With DFT-PBE, we obtain for a neutral vacant gallium site (next to 1 N) in Ga2NP (P3m1, #156) (36 atoms per supercell) a maximum atomic displacement in the host lattice of 0.493 Å.

Calculations on a neutral Li interstitial in In5AlSb6 (Pm) (24-atom cell) with DFT (LDA) yield a maximum atomic displacement in the host lattice of 0.077 Å.

Calculations on a neutral vacant silicon site in TiGeCSi (P3m1, #156) (36 atoms per supercell) with DFT-PBEsol yield a maximum atomic displacement in the host lattice of 0.409 Å.

Calculations on a neutral H interstitial in layered LiCoO2 (R-3m) (28-atom cell) with DFT-PBEsol yield a maximum atomic displacement in the host lattice of 0.278 Å.